Calculated properties

wurtzite MgSe by SCAN -> cell volume per atom 26.1 Å³/atom
ordered Si0.5Ge0.5 (Imm2, no. 44), at 1.5 GPa by Tersoff (force field) -> cell volume per atom 22.2 Å³/atom